First-principles data

* [Bi(C2O4)(OH)(H2O)3](aq), pentagonal pyramidal, singlet, ligand bound by 2 carboxyl O; ligand, in any protonation state: oxalate: B3LYP-D4/C-PCM with no outer waters length of the shortest bond between Bi and a carboxyl O of the ligand 2.333 Å, longest bond distance between Bi and a carboxyl O of the ligand 2.340 Å, length of the Bi–O(H) bond 2.122 Å, shortest Bi–OH2 bond length 2.577 Å, maximum Bi–O distance to coordinated water 2.674 Å